Simulation summary

optB88-vdW run on ordered ZnTe0.75S0.25 (P-43m, #215) finished: atomic volume = 27.3 Å3/atom
GGA-PBEsol run on Ag4Cd2SnPbTe8 (Amm2, #38) finished: atomic volume = 33.2 Å3/atom